At the SevenNet-0 (machine-learned potential) level, BaOsSbO6 in P312 shows a V/N of 16.2 Å³ per atom.
At the PBEsol+DMFT level, RuBi2 in C2/m shows a highest long-lived on-site d-electron moment in the paramagnetic (PM) phase of 0.125 Bohr magnetons, a maximum instantaneous local moment of a d shell of 1.485 Bohr magnetons and a quasiparticle mass renormalisation of 1.139.
At the DFT-LDA level, Cr4Zn2CAs in P-3m1 shows a DOS near EF (about ±0.2 eV) of 1.068 states/eV per atom and a highest spin moment of any atom of 0.000 Bohr magnetons.
According to DFT (PBEsol), HgGa2S2Se2 in P1 has a V/N of 23.8 Å³ per atom.